DFT results

Task: estimate the PBEsol result for tetragonal Hf2NbCN2 [I4mm].
Answer: minimum optical phonon frequency ω_min at the Γ point (imaginary modes negative) 129.2 1/cm

Task: estimate the r2SCAN result for triclinic La-Pd-In compound LaPd8In2 [P-1].
Answer: cell volume per atom 17.2 A^3/atom

Q: What does LDA give for Te substituting for Bi (5-fold site) in BiAt [C2/m] (1 in 12) (remark: doubtful: the moment doesn't fit the electron count, so bands are partly filled on this k-mesh)?
A: The cell spin magnetic moment is 0.736 μB and the largest atomic spin magnetic moment is 0.378 μB.

Task: estimate the HSE06 result for a substitutional cobalt impurity at the magnesium site in wurtzite MgTe [P63mc] (1-in-24 replacement).
Answer: theoretical maximum bandgap in the neighbourhood of the Fermi energy 2.878 eV, theoretical energy gap between occupied and unoccupied states 2.878 eV, cell spin magnetic moment 3 μB and largest atomic spin magnetic moment 2.638 μB
As measured, undoped MgTe (β, wurtzite, P63mc) has a band gap of 3.49 eV (direct).

Task: estimate the MS-B86bl result for orthorhombic CsRbAuP (cesium rubidium gold phosphide) [Ama2] (remark: doubtful: it includes the strain energy of another functional's geometry).
Answer: E_f -0.43 eV atom⁻¹

Q: What does PBEsol give for a substitutional tin impurity at the bismuth site (14-fold site) in tetragonal Sr8Bi4OF2 [I4/mmm] (1-in-8 replacement)?
A: The theoretical maximum bandgap in the neighbourhood of the Fermi energy is 0.453 eV and the theoretical energy gap between occupied and unoccupied states is 0.000 eV.

Task: estimate the HSE06 result for tetragonal Sc-Au-Ag compound Sc2AuAg3 [P4mm].
Answer: theoretical VBM–CBM gap 0.00 eV

Q: What does SG4 give for the tetragonal CaCu2GeS4(100) surface [I-42m] (film thickness 14.5 Å) (remark: doubtful: it includes the strain energy of another functional's geometry)?
A: The E_surf is 0.68 J m⁻².

Q: What does PET-OMAD-S (machine-learned potential) give for orthorhombic Ti2PdSiGe [Pmc21]?
A: The cell volume per atom is 15.0 A^3/atom.

Q: What does PBEsol give for the trigonal ordered Hf0.25Ti0.75As0.5P0.5(11-20) surface [P3m1] (film thickness 3.6 Å)?
A: The theoretical VBM–CBM gap is 0.00 eV.

Task: estimate the r2SCAN result for the (001) surface of NiCu [C2/m] (11.5 Å film) (remark: doubtful).
Answer: electron work function 4.32 eV

Q: What does r2SCAN+SOC give for the (001) surface of Zr4CuSe4S4 [F-43m] (10.4 Å film)?
A: The electronic DOS in a window of about ±0.2 eV centered on the Fermi energy is 0.303 states/eV per atom.

Task: estimate the OFR2 result for IrSn [P-3m1].
Answer: electronic DOS in a window of about ±0.4 eV centered on the Fermi energy 0.426 states/eV per atom

Task: estimate the PET-OMat-S (machine-learned potential) result for a substitutional gadolinium impurity at the titanium site in tetragonal Ti2C (titanium carbide) [I41/amd] (1-in-16 replacement).
Answer: substitution energy E_sub 1.66 eV

Task: estimate the GAM result for hexagonal MgCdZnSe3 (magnesium cadmium zinc selenide) [P63mc].
Answer: electron effective mass m* 0.12 m_e

Task: estimate the r2SCAN result for MnGe4Se5 [I4].
Answer: magnetization M 0.50 μB/atom